Computed values

r²SCAN gives N2 O3 Ti3 [Cmcm, orthorhombic] a density of 3.99 g/cm³, a formation energy ΔE<sub>cp</sub> relative to the most competing phases of 14 meV per atom and a cohesive energy (E<sub>coh</sub>) of 6.62 eV per atom.
r2SCAN+rVV10 predicts that Ge9 Pd25 [P-3, trigonal] has a width of the spectral range with hyperbolic behavior of 0.00 eV, a C*<sub>ab</sub> of 5, a L* value of 81, an a* (redness/greenness) of 0.00, a colour coordinate b* of 5 and a smallest principal value of ħω_p of 2.61 eV.
r²SCAN predicts that a (111)-oriented surface of B6 Ta2 Ti3 [Cmmm, orthorhombic] has a WF of 4.27 eV.
r2SCAN+rVV10 gives Ta5 W3 [P4/mmm, tetragonal] a ratio of the second-largest to the largest principal plasma energy of 1, a planar-surface α<sub>s</sub> of 36 %, a luminous transmittance in daylight (10 nm film) of 22 %, a −ε<sub>1</sub>/ε<sub>2</sub> at 1064 nm of 1.55, a reflectance at 1064 nm of 84 % and a difference in reflectivity between polarization directions at a wavelength of 1064 nm of 0 points.
r²SCAN gives Ba4 O9 Ta2 [P-3c1, trigonal] a density of 6.75 g/cm³, a formation energy ΔE<sub>cp</sub> relative to the most competing phases of 84 meV per atom and a cohesive energy (E<sub>coh</sub>) of 6.43 eV per atom.
r2SCAN+rVV10 gives InBi2Te [P4/mmm] a mean atomic volume of 32.0 A^3/atom.
r²SCAN gives Ca1 Ge3 Pt1 [I4mm, tetragonal] a shear modulus of 28.1 GPa and an E-modulus of 76.5 GPa.
DD-r2SCANH with spin-orbit coupling predicts that silver sulphate [Fd-3m, cubic] has an energy by which the lowest direct gap exceeds the band gap with the DD-r2SCANH functional of 0.00 eV.
r²SCAN predicts that Ge1 Sb7 Zr4 [Pm, monoclinic] has an average interband ε<sub>2</sub> from 800 to 2500 nm of 22.5, an average 700–1350 nm optical absorption per particle volume for a small spherical nanoparticle in water of 3.5 μm² per μm³ and an average 400–700 nm optical absorption per particle volume for a small spherical nanoparticle in water of 8.0 μm² per μm³.
r²SCAN predicts that Mn2FeSn3 [Cmmm] has a mean atomic volume of 19.3 A^3/atom.
r²SCAN predicts that Bi1 Ga1 O6 Te1 [P312, trigonal] has a LTC in the direction of easiest heat flow at 300 K from the phonon Boltzmann equation at the r2SCAN level of 5.96 W/mK.
Meep, on r2SCAN+rVV10 with the gap of HSE06 gives zinc-blende beryllium polonide an extinction ratio of the wire-grid polarizer at 365 nm of 8.8 dB and a wire-grid pass-axis transmission (365 nm) of 82 %.
r²SCAN predicts that Ir1 Sc1 Si2 [Pnma, orthorhombic] has a density of 8.00 g/cm³, a cohesive energy (E<sub>coh</sub>) of 6.06 eV per atom and a DOS(E<sub>F</sub>) of 0.145 per eV per atom.
MPB, on r2SCAN with the gap of HSE06 predicts that Ba4 Bi2 O1 [I4mm, tetragonal] has a shortest anomalous-dispersion wavelength λ<sub>min</sub> of a waveguide of 1474 nm.
r²SCAN gives Tb3MgCd2 [Cmmm] a bulk modulus B<sub>0</sub> of 54 GPa.
r2SCAN+U gives Li2 Mn1 Ni1 O8 Ti2 [C2/m, monoclinic] a maximum local magnetic moment of 2.63 Bohr magnetons, a magnetization of 0.00 T and an E(lowest non-FM order) − E(FM) of -22 meV per magnetic atom.
r²SCAN gives B1 Si2 Ti6 [P-62m, hexagonal] a ρ<sub>ph</sub>(300 K) along the most conductive axis of 13.04 μΩ-cm.
HSE gives NaCl-type magnesium selenide a calculated direct gap E<sub>g</sub>^dir of 3.59 eV. As measured, MgSe (zinc blende, F-43m) has a band gap of 4.05 eV (300 K).
Boltzmann equation in r2SCAN+U predicts that Cu2 Ni1 O5 Si1 [C2/m, monoclinic] (remark: without scattering by spins) has a κ<sub>L</sub>,max/κ<sub>L</sub>,min at 300 K from the r²SCAN+U phonon BTE of 2.50, a r2SCAN+U phonon thermal conductivity at 300 K in the direction of poorest heat conduction of 4.40 W/mK and a Tr(κ<sub>ph</sub>)/3 at 300 K from the phonon Boltzmann equation at the r2SCAN+U level of 7.07 W/mK.
a photodiode's simulation (drift-diffusion, with HSE06's gap and carriers and r2SCAN+rVV10's spectrum) predicts that ZnIn2TeSe3 [P2/m] has a bandwidth-efficiency product of 0.00 GHz and a quantum efficiency η at λ = 980 nm of 0.00 %.
r2SCAN+rVV10 gives rhombohedral bismuth(III) selenide [R-3m, rhombohedral] a density of 7.48 g/cm³, a formation energy ΔE<sub>cp</sub> relative to the most competing phases of -72 meV per atom and a cohesive energy (E<sub>coh</sub>) of 3.08 eV per atom. Measurements on it find a density of 7.27 g/cm³ (solid at its melting point) and a cohesive energy of 2.62 eV per atom (heats of formation).
r2SCAN+rVV10 gives NaIn2Sn3 [P-3m1] a density of 6.54 g/cm³, a formation energy ΔE<sub>cp</sub> relative to the most competing phases of 100 meV per atom, a cohesive energy (E<sub>coh</sub>) of 2.85 eV per atom and a DOS(E<sub>F</sub>) of 0.46 per eV per atom.
HSE predicts that indium selenide bromide [P2<sub>1</sub>/c, monoclinic] has a calculated band-gap energy of 2.66 eV.
r²SCAN predicts that a (310)-oriented surface of C3 O2 Zr8 [C2/m, monoclinic] has an E<sub>surf</sub> of 1.93 J m-2.
r²SCAN gives the (10-10) surface of Ho3CuGeS7 [P63] (remark: 4f levels left out) an ionization potential (IP) of 5.84 eV.
AMSET without the carriers' screening of phonons (r2SCAN's bands fitted to HSE06's, with spin-orbit coupling) predicts that half-Heusler ThPtSn has a hole mobility at 600 K (AMSET) of 168 cm²/(V s), an AMSET power factor S²σ at optimal hole doping at 600 K of 175.6 μW/(cm K²), a S (AMSET, p = 10¹⁹ cm⁻³, T = 600 K) of 470 μV/K, a peak p-type ZT at 600 K with an assumed lattice thermal conductivity of 3.00, an AMSET hole mobility along the second-best axis at 600 K of 168 cm²/(V s) and an intrinsic hole–polar-phonon scattering rate at 600 K of 17.0 per ps.
HSE06, on the structure from r2SCAN+U gives Gd2 O15 W4 [P2<sub>1</sub>/c, monoclinic] an electronic part of the relative permittivity (ε<sub>el</sub>) of 3.18.
r²SCAN gives a (11-20)-oriented surface of chlormanganokalite (potassium hexachloromanganate(II)) an ionization potential (IP) of 4.99 eV.
HSE predicts that K1 N1 O3 Si2 [P6<sub>3</sub>22, hexagonal] has an a-axis lattice thermal conductivity at 300 K (BTE, HSE06) of 3.62 W/mK, a HSE06 phonon thermal conductivity in the b direction at 300 K from Boltzmann transport theory of 3.62 W/mK, a c-axis lattice thermal conductivity at 300 K from the Boltzmann transport equation with HSE06 of 6.41 W/mK, a cutoff MFP giving half of the total lattice thermal conductivity at 300 K by the BTE with the HSE06 hybrid functional of 3.0 nm, a HSE06-BTE average κ<sub>lat</sub> at 300 K with no isotope scattering of 4.58 W/mK and a τ<sub>4ph</sub>⁻¹/τ<sub>tot</sub>⁻¹ for heat-carrying phonons at T = 300 K (HSE06, Boltzmann equation) of 18.4 %.
derived from AMSET without the carriers' screening of phonons (r2SCAN's bands fitted to HSE06's, with spin-orbit coupling), and from the phonons' Boltzmann equation (r2SCAN+rVV10) gives Sn3 Sr1 Te4 [R-3m, rhombohedral] (temperature: 600, bands: hse06, carriers: holes, doping: 19) a figure of merit zT at 600 K and optimal hole doping, with κ<sub>l</sub> scaled from its 300 K value of 0.295.
Boltzmann equation in the hybrid HSE06 gives ordered Sn<sub>0.25</sub>Ge<sub>0.75</sub>O<sub>2</sub> [P3<sub>2</sub>21, trigonal] (temperature: 300) an average κ<sub>L</sub> at 300 K (HSE06, BTE) of 2.63 W/mK, a lowest principal lattice thermal conductivity (LTC) at 300 K from an HSE06 phonon BTE calculation of 1.80 W/mK, a ratio of κ<sub>L</sub> along the most conductive direction to that along the least conductive at 300 K (Boltzmann transport, HSE06) of 2.37, a HSE06 mean relative line width of the phonon modes at 300 K from the Peierls-Boltzmann equation of 2.20 % and a coherence fraction κ<sub>C</sub>/κ<sub>L</sub> at 300 K (HSE06, BTE) of 18.00 %.
r2SCAN+rVV10 gives Ni1 Sc2 Si1 [P2<sub>1</sub>/m, monoclinic] a width of the spectral range with hyperbolic behavior of 0.00 eV, a C*<sub>ab</sub> of 3, a L* value of 77, an a* (redness/greenness) of 0.00, a colour coordinate b* of 3 and a smallest principal value of ħω_p of 0.85 eV.